Compound, Symmetry, Case, Functional, Work function [eV]
La5Sn2Ge, Pbam, "(010) surface, 19.0 Å film", vdW-DF2, 2.3